First-principles data

1. CS₁₄ (space group R-3m), biaxially strained by +3% in the (0001) plane: r2SCAN me* 0.73 m_0
2. C₄H₁₀Se (space group P2₁), external pressure of 4 GPa: HSE06+D3(BJ) me* 0.86 m_0
3. GaInO₄Zn (space group R3m): r2SCAN me* 0.22 m_0; vs experiment: GaInO4Zn (amorphous): electron mass 0.34 m_e
4. Y6O6TeS2 (space group P-31m): PBEsol+SOC me* 0.53 m_0
5. Ca2LaNbO6 (space group P21/c), +0.5% uniaxial strain along [001]: PBEsol me* 1.12 m_0
6. C₅H₃I₂N (space group Fmm2): AK13 (remark: doubtful) me* 8.63 m_0
7. O₂Ti (space group P3₁21): WC me* 1.16 m_0; vs experiment: O2Ti (anatase, I41/amd): electron mass 1 m_e (single crystal)
8. CaCdPH (space group P63mc), -2% biaxial strain in the (0001) plane: HSE06 me* 0.44 m_0